Simulation summary

Task: estimate the hybrid DFT (HSE06) result for BaHOAt in C2/m.
Answer: theoretical band gap 3.99 eV